Calculated properties

DD-PBE0 run on O interstitial in amorphous In-Ga-Zn-O (In:Ga:Zn = 1:1:4), where, in charge state 0, a peroxide bond joins an O lying 2.00 Å from Zn and 2.20 Å from In to an O lying 1.97 and 1.99 Å from two Zn atoms (remark: a learned potential made the glass; not checked against measurements, and a related check on crystals missed; a single hole may be bound too weakly; one site in one model; includes a lasting rearrangement of the glass; a lower form of another sort isn't counted) finished: effective correlation energy U_eff = -0.74 eV
HSE06 run on an In vacancy near the interface of pseudomorphic In0.5Ga0.5As on InP(001), 5.1 Å into the In0.5Ga0.5As from interface 1, at a site bonded to 4 As (remark: one site in one model; the defect moves or rebonds away from this site; not converged with the cell's size; this method missed its lab check) finished: effective correlation energy U_eff at charge state +2 = -0.51 eV, effective correlation energy U_eff at charge state +1 = 1.05 eV, effective correlation energy U_eff at charge state 0 = -0.51 eV
HSE06 run on N vacancy near the interface of SiO2 on Si3N4 (model 2), a-Si₃N₄ side, 1.2 Å from interface 2, site with 3 Si nearest neighbors (remark: one site in one model; the defect moves or rebonds away from this site; this method missed its lab check) finished: effective correlation energy U_eff at charge state 0 = -1.55 eV
HSE06 run on interstitial H near the nitrided SiO₂/4H-SiC(112̄0) interface, 4.9 Å from interface 2 in a-SiO₂, bonded to 1 O for q = +1 and to 1 Si for q = -1 (remark: one site in one model; its depth differs with its charge; this method missed its lab check) finished: effective correlation energy U_eff at charge state 0 = -1.06 eV
HSE06 run on interstitially incorporated B close to where the SiO₂ film meets the Si(001) substrate in model 2, 0.6 Å into the Si from interface 1, bonded to 2 O + 1 Si at charge +1, bonded to 2 O + 1 Si at charge -1 (remark: one site in one model; includes a wider rearrangement of the stack; not converged with the cell's size; this method missed its lab check) finished: effective correlation energy U_eff at charge state 0 = 0.79 eV
HISS run on Zn_Hf point defect close to the interface of amorphous HfO₂ on amorphous InGaZnO₄, a-HfO₂ side, 0.5 Å from interface 2, site with 8 O nearest neighbors (remark: one site in one model; involves a charge at which the stack's own anions bond to each other; not converged with the cell's size; the same calculation in HSE06 missed its lab check) finished: effective correlation energy U_eff at charge state -1 = -0.21 eV
HSE06 run on In_As near the HfO₂/In-terminated InAs(001) interface, distance into InAs from interface 1 of 8.2 Å, interface 1 being the upper (001) face of InAs with cation termination, against HfO₂, neighbours 4 In (remark: one site in one model; not converged with the cell's size; this method missed its lab check) finished: effective correlation energy U_eff at charge state +1 = 0.23 eV
TASK run on O vacancy near the interface between amorphous Al₂O₃ and bixbyite In₂O₃(001), Al₂O₃ on top, a-Al₂O₃ side, 3.0 Å from interface 1, site with 3 Al nearest neighbors (remark: one site in one model; not converged with the cell's size; a lower structure may be missing; the same calculation in HSE06 missed its lab check) finished: effective correlation energy U_eff at charge state +1 = -2.05 eV
HSE06 run on O vacancy near the interface of orthorhombic HfO₂(100) on amorphous SiO₂, a-SiO₂ side, 0.6 Å from interface 1, local coordination 1 Hf + 1 Si (remark: one site in one model; the carrier is trapped on other atoms nearby; not converged with the cell's size; this method missed its lab check) finished: effective correlation energy U_eff at charge state -1 = -0.47 eV
r2SCAN+rVV10 run on O vacancy in the near-interface region of amorphous Al₂O₃ on a single WSe₂ layer, a-Al₂O₃ side, 5.8 Å from interface 1, site with 4 Al nearest neighbors (remark: one site in one model; an unsure charge correction; a lower structure may be missing; the same calculation in HSE06 missed its lab check) finished: effective correlation energy U_eff at charge state +1 = -1.19 eV
HISS run on oxygen vacancy near the HfO₂/GaN(0001) interface, 3.5 Å into amorphous HfO₂ from interface 2 (N face, (0001̄), of GaN), site bonded to 4 Hf (remark: one site in one model; includes a wider rearrangement of the stack; a nearby site is lower; a lower state of another sort isn't counted; not converged with the cell's size; a lower structure may be missing; the same calculation in HSE06 missed its lab check) finished: effective correlation energy U_eff at charge state +1 = -1.64 eV
TASK run on H interstitial near the Al₂O₃/Al₀.₂₅Ga₀.₇₅N(0001) interface, 2.1 Å into amorphous Al₂O₃ from interface 2, N face (0001̄) of Al₀.₂₅Ga₀.₇₅N against Al₂O₃, bonded to 1 O at charge +1 and to 2 Al at charge -1 (remark: one site in one model; its depth differs with its charge; the same calculation in HSE06 missed its lab check) finished: effective correlation energy U_eff at charge state 0 = -3.36 eV